Task: estimate the PBEsol ΔSCF on r²SCAN+rVV10 geometries result for an F atom (in F4W; bonded to W; one of 2 alike) of the adsorbed product of the step WF5* → WF4* + F* (earlier: WF6 dissociates at its bond to F) on bare α-Al2O3(0001) (coverage 0.73 per nm²) (remark: not checked against measurements; the product may have lower forms; less sure, as electrons probably drifted into a level that the hole pulls down).
Answer: core-level F 1s binding-energy shift (relative to F bonded to W in gaseous WF6) -2.98 eV

Q: What does DD-r²SCAN give for a defect pair of the oxygen vacancy and an aluminum-on-silicon substitution in α-quartz silica (total magnetic moment 0 μB for q = +1 and 1 μB for q = 0, metastable configuration at q = +1) (remark: it has rearranged away from the named sites; one charge is never the lowest (negative U))?
A: The transition level above valence band (+1/0) is 5.42 eV and the transition level below conduction band (+1/0) is 5.16 eV.

Task: estimate the r²SCAN+rVV10 result for the Zn-on-B substitutional defect paired with a neighbouring H adatom in unsupported monolayer h-BN (remark: depends on the cell's size; not checked against measurements).
Answer: binding energy (positive if they attract) (between neutral defects) 4.01 eV

Q: What does r²SCAN+rVV10 give for the etch step (*Si)(*SiH)Si(OH)2 + H2O(g) + NH3(g) → (*Si)Si(OH)3 + *SiH2 + NH3(g) (H2O breaking the Si-Si chain bond, with NH3 as the proton's relay; once the site has reacted with 1 H2O) on Si(110) with a monolayer of H (one on each outermost Si atom) (simulation box with 1.25 nm² in-plane area) (remark: other bonds change too)?
A: The zero-point correction to the reaction energy (from the separated reactants to the separated products) is 0.03 eV.

Task: estimate the RPBE result for chromium disilicide (P6222, No. 180) (C40 phase, under uniaxial tensile stress along [10-10]) (remark: the same calculation in r2SCAN missed its lab check).
Answer: ideal tensile strength (first peak of the true stress) 22.8 GPa

Q: What does r²SCAN+rVV10//rev-vdW-DF2 give for the reaction Si2H6* → SiH3SiH2* + H* on Ru/Si-terminated CsCl-type RuSi(110) precovered with 6.2 CO per nm² (0.97 nm² cell) (remark: the same calculation in rev-vdW-DF2 missed its lab check on clean surfaces' barriers; the saddle has no imaginary mode on a rigid slab; it binds differently on the clean surface)?
A: The energy of the transition state less that on the clean surface, both relative to the gas is 1.91 eV.

Task: estimate the HISS result for P occupying a lattice site of Si with additional H near the interface between a film of SiO2 and its Si(001) substrate (at a depth of 7.8 Å in the Si from interface 1) (remark: one site in one model; the passivant doesn't stay bonded at the defect; the same calculation in HSE06 missed its lab check).
Answer: transition level above valence band of Si (+2/0) 0.48 eV

Task: estimate the HSE06 hybrid DFT result for a defect pair of the gallium vacancy and a hafnium-on-gallium substitution in monoclinic gallium oxide (Ga sites with 4 O ligands, mean bond length 1.84 Å, and 4 O ligands, mean bond length 1.84 Å, net spin moment 1 μB when the charge is -1 and 0 μB when it is -2, metastable geometry at charge -1) (remark: it has rearranged away from the named sites; one charge is never the lowest (negative U); the carrier changes its orbital on the way; the host also self-traps holes; such barriers missed their lab check, and real ones can be far lower).
Answer: Marcus capture barrier (hole capture at charge -2) 0.01 eV

Task: estimate the r2SCAN meta-GGA result for a Zn atom (bonded to 4 O; 3.63 Å from the defect) at an O vacancy holding one H (charge +1; as H on metal; the missing O was bonded to 1 In and 3 Zn; nearest metals Zn at 1.8 Å, Zn at 1.8 Å, Zn at 2.0 Å, In at 2.4 Å and Ga at 3.6 Å) in a-In–Ga–Zn–O with cation ratio In:Ga:Zn = 1:1:4 (remark: such values missed their lab check; a learned potential made the glass).
Answer: quadrupole coupling C_Q of ⁶⁷Zn 16.5 MHz and field-gradient asymmetry η 0.89

Task: estimate the r²SCAN+rVV10 result for ZrO2:Al (monoclinic P21/c, Al = 12.5% of cations, compensating V_O = 3.12% of O sites, adjacent cation planes ⊥ polar-phase b filled sequentially with Al) (no external stress, supercell composition Zr28Al4O62) (remark: the monoclinic phase is strongly distorted).
Answer: mean bond length of Zr 2.128 Å

Task: estimate the HISS result for interstitial hydrogen in amorphous indium zinc oxide (In:Zn = 5:1) (sample #5 (174 atoms), Fermi level at the CBM, relative to ½H2) (remark: a learned potential made the glass; the activation energy is too high, to judge by measurements).
Answer: lowest formation energy plus long-range migration barrier (charge +1) 0.07 eV

Q: What does HSE06 hybrid DFT give for Al on Ga's site next to Li on Ga's site in wurtzite GaN (P63mc) (charge 0, spin 1, about C1 symmetry, nucleus: Ga with 4 N at 1.93 to 1.95 Å, 1.95 Å from the atom with the most spin, the higher in isotropic coupling's size of 2 such)?
A: The quadrupole coupling eQVzz/h of ⁶⁹Ga is 13.2 MHz, the field-gradient asymmetry η is 0.52, the net spin on the atom (in its Voronoi cell) is -0.006 electrons, the net s spin on the atom (in its PAW sphere) is -0.006 electrons, the net p spin on the atom (in its PAW sphere) is -0.010 electrons and the net d spin on the atom (in its PAW sphere) is 0.009 electrons.